Computed values

Crystal, Symmetry, Case, Functional, Remark, EA [eV]
PtSe (101), "P4_2/m, tetragonal", 9.6 Å film, TASK, -, 4.75
YAgSe2, P-3m1, "(11-20) surface, 8.0 Å film", LDA, -, 4.10
GeO, -, sheet, PBEsol, -, 3.04
SnGeO4, C2/m, "(001) surface, 22.3 Å film", r²SCAN, -, 5.68
Hg3STe2, Cmc21, "(010) surface, 7.7 Å film", LDA, -, 4.68
AgBSe2, -, "(110)-cut slab, about 8 Å thick (on the ordered crystal's own axes), with S for the outermost Se", sX-LDA, -, 3.73
K2SCl4Br2 (101), "I4/m, tetragonal", 11.3 Å film, HSEsol, -, 3.98
In3BAs2Sb2 (010), "Cm, monoclinic", 10.5 Å film, PBEsol, -, 4.11
MgY2F8 (001), "C2/m, monoclinic", 8.6 Å film, r²SCAN, -, 0.92
W4SnS10, "Cm, monoclinic", "2D form, 2 layers", GAM, doubtful, 5.31
Ba2MgO3 (001), "C2/c, monoclinic", 6.2 Å film, SG4, -, 1.43
CdSnO3, Pnma, "(001) surface, 11.0 Å film", HSE06, -, 5.31